Calculated properties

rev-vdW-DF2 predicts that CH₃NH* → CH₂NH* + H* on Ru(101̄1) (remark: this method missed its lab check) has an activation barrier from the adsorbed reactant of 0.53 eV.